## bare Ru(0001), etch step O2(g) → 2 O (each on 3 Ru) (O2 breaking its O-O bond), 1.01 nm² cell
RPBE//r2SCAN+rVV10 results
remark: not checked against measurements
adsorption energy before reaction (negative if bound): -1.51 eV
ΔE from the separated reactants to the product: -4.69 eV

## silanol-terminated SiO2(101) in the α-cristobalite structure, α_OH = 4.9 OH/nm² (single silanols only), reaction O-InMe2* + NH3 → O-InMe(NH2)* + CH4 (co-reactant's ligand exchange; following O-H* + InMe3 → O-InMe2* + CH4; the grafted In is bonded to one O and one OH of the surface), slab model with a 1.63 nm² lateral cell
r2SCAN+rVV10 results
remark: not checked against measurements
adsorption energy before reaction (negative if bound): -0.84 eV
overall reaction energy, from separated reactants to separated products: -0.64 eV
energy change from the separated reactants to the separated products, at the energetically preferred site found: -0.71 eV
pre-desorption reaction energy, from separated reactants to adsorbed products: -0.81 eV
desorption energy of the gas-phase product: 0.17 eV

## dimerized Si(100)-(2×1) with one terminal Si-Cl bond per dimer atom, etch step Cl2(g) → Cl (on the site's neighbour Si) + Cl (on the site's own Si), with the surface's Si-Si (the named bond) parted (the first reaction of Cl2 near the Si-Si dimer bond of (*O)(*Si)(*SiCl)SiCl; O inserted in one of its back bonds), simulation box with 1.18 nm² in-plane area
RPBE//r2SCAN+rVV10 results
remark: not checked against measurements
reactant adsorption energy (negative if bound): 0.12 eV
reaction energy ΔE_r (product relative to isolated reactants): -0.78 eV

## otherwise H-covered Si0.5Ge0.5(001)-2×1, strained to the lattice of Si (−2.0%), reaction SiH2Cl2(g) → SiH2Cl* + Cl* (dissociative adsorption) at the two atoms of one dimer (bare Ge and bare Ge), 2.36 nm² cell
RPBE//r2SCAN+rVV10 results
remark: not checked against measurements; one random arrangement of the alloy
adsorption energy before reaction (negative if bound): 0.22 eV
ΔE_rxn from the separated reactants to the product: -0.71 eV

## clean Ge(001)-2×1, strained by −3.0% in its plane, reaction Ge2H6(g) → GeH3* + GeH3* (dissociative adsorption; the two halves go to facing atoms of two dimer rows) at whichever two nearby dimer atoms give the lowest path (bare Ge and bare Ge), 2.41 nm² cell
rev-vdW-DF2//r2SCAN+rVV10 results
remark: not checked against measurements
adsorption energy before reaction (negative if bound): -0.49 eV
ΔE_rxn from the separated reactants to the product: -1.16 eV

## Si3N4 (amorphous, surface F: 4.3 nm⁻², surface NH: 4.3 nm⁻²), etch step (*N)SiF3 + H(g) → *N• + SiHF3(g) (H• breaking the last Si-N back bond, from the Si side; once the site has reacted with 2 HF), at a site with one Si that starts bonded to F at 1.57, F at 1.58, F at 1.58 and N at 1.67 Å, whose 1.67 Å bond breaks, 1.16 nm² cell
RPBE//r2SCAN+rVV10 results
remark: not checked against measurements; one patch of a glass that a learned potential made; one site of one small amorphous model; the surface is metastable, as it has a lower form
reactant adsorption energy (negative if bound): -0.04 eV

## bare α-Al2O3(0001), reaction AlMe3 → AlMe2* + Me* (dissociative adsorption), simulation box cross-sectional area: 1.37 nm2
rev-vdW-DF2//r2SCAN+rVV10 results
remark: not checked against measurements
reactant adsorption energy (negative if bound): -3.65 eV
reaction energy (from the separated reactants to the product, at the best site found): -3.80 eV

## clean GaN(10-10) surface, reaction Al(CH3)3(g) → Al(CH3)2* + CH3* (dissociative adsorption; Al(CH3)2 goes to the N atom and CH3 to the Ga atom) at two top atoms that surface each other across a trough (bare Ga and bare N), slab model with a 1.32 nm² lateral cell
RPBE//r2SCAN+rVV10 results
remark: not checked against measurements
adsorption energy before reaction (negative if bound): -0.62 eV
ΔE_rxn from the separated reactants to the product: -1.12 eV

## H-covered 4H-SiC(000-1) with bilayer steps, apart from the reacting sites, reaction C2H2(g) → C2H2* (addition to dangling bonds; one C atom bonds to each site) at an atom of a step's edge and a top atom bonded to it (bare Si and bare C), slab model with a 2.62 nm² lateral cell
HSE06-D3(BJ)//r2SCAN+rVV10 results
remark: not checked against measurements
adsorption energy before reaction (negative if bound): -0.46 eV
ΔE_rxn from the separated reactants to the product: -3.02 eV

## hydroxylated β-Ga2O3 substrate, (010) face, OH site density 5.8 nm^-2 (terminal) and 5.8 nm^-2 (bridging), reaction O-H* + InMe2(dmp) → O-InMe(dmp)* + CH4 (first ligand exchange; dmp = 3-dimethylaminopropyl), slab model with a 1.37 nm² lateral cell
r2SCAN+rVV10 results
remark: not checked against measurements
adsorption energy before reaction (negative if bound): -0.95 eV
energy change from the separated reactants to the separated products, at the energetically preferred site found: -1.79 eV

## hydroxylated monoclinic HfO2(001), with 7.6 bridging OH per nm², reaction O-H* + HfCl4 → O-HfCl3* + HCl (first ligand exchange), 1.06 nm² cell
rev-vdW-DF2//r2SCAN+rVV10 results
remark: not checked against measurements
adsorption energy before reaction (negative if bound): -2.35 eV
overall reaction energy, from separated reactants to separated products: -1.22 eV
energy change from the separated reactants to the separated products, at the energetically preferred site found: -1.75 eV
pre-desorption reaction energy, from separated reactants to adsorbed products: -1.62 eV
desorption energy of the gas-phase product: 0.40 eV